crystal & case & functional & result \\
\hline
SiF$_3$CH$_3$ adsorbate on (021)-oriented C49 TiSi$_2$ terminated by its Si plane (lattice constants a < c < b) & - & rev-vdW-DF2 & ΔE$_{ZPE}$ upon adsorption 0.01 eV; net Bader charge of the adsorbate -0.06 e; ΔΦ (after minus before adsorption) at one adsorbate per 1.36 nm² 0.03 eV; highest-frequency harmonic mode of the adsorbate 3037 cm-1 \\
HBr/Mo(321) adsorption system & - & rev-vdW-DF2 & ΔE$_{ZPE}$ upon adsorption 0.02 eV; net Bader charge of the adsorbate -0.09 e; ΔΦ (after minus before adsorption) at one adsorbate per 1.11 nm² -0.50 eV; highest-frequency harmonic mode of the adsorbate 1891 cm-1 \\
iPr-dad adsorbed on Si-terminated CoSi2(111) & iPr-dad: 1,4-diisopropyl-1,4-diazabutadiene & rev-vdW-DF2 & ΔE$_{ZPE}$ upon adsorption 0.08 eV; net Bader charge of the adsorbate -1.28 e; ΔΦ (after minus before adsorption) at one adsorbate per 1.49 nm² -0.97 eV; highest-frequency harmonic mode of the adsorbate 3067 cm-1 \\
SiHCl$_3$ adsorbed on Si-terminated t-MoSi$_2$(112) & - & rev-vdW-DF2 & ΔE$_{ZPE}$ upon adsorption 0.02 eV; net Bader charge of the adsorbate -0.04 e; ΔΦ (after minus before adsorption) at one adsorbate per 1.24 nm² -0.30 eV; highest-frequency harmonic mode of the adsorbate 2235 cm-1 \\
CH3CH(CH3)CHC(CH3)CH3 adsorbed on Ru(10-15) & - & rev-vdW-DF2 & ΔE$_{ZPE}$ upon adsorption -0.06 eV; net Bader charge of the adsorbate -0.18 e; ΔΦ (after minus before adsorption) at one adsorbate per 1.35 nm² -0.82 eV; highest-frequency harmonic mode of the adsorbate 3027 cm-1 \\